Calculated properties

low-density a-InGaZnO$_{4}$ model with ρ = 5.24 g·cm⁻³, O atom (neighbours Ga at 1.80 Å (which has 3 O), Zn at 1.93 Å (4 O), Zn at 1.95 Å (4 O); 2.88 Å from the defect) at an O vacancy holding two H (charge 0; as two H on metals; the missing O was bonded to 2 Ga and 1 Zn; nearest metals Ga at 1.7 Å, Ga at 1.9 Å, Zn at 3.4 Å, In at 3.9 Å and Ga at 4.1 Å) by r2SCAN meta-GGA (remark: not checked against measurements; a learned potential made the glass; with the core hole its sign may differ) → initial-state O 1s core-level binding energy shift relative to the O average in the defect-free film -0.51 eV, initial-state O 1s core-level shift (CLS) from the same atom's binding energy in the pristine structure 0.43 eV